First-principles data

r²SCAN+rVV10 run on polar orthorhombic (Pca21) HfO2 with Y on 6.25% of the cation sites and compensating vacancies on 1.56% of the O sites, (001) film at -2% biaxial strain, one quasi-random Hf30Y2O63 cell finished: volume per cation site = 32.59 Å³, mean polar displacement of the anions from their fluorite sites = 0.284 Å, mean in-plane stress (positive if tensile) = -10.0 GPa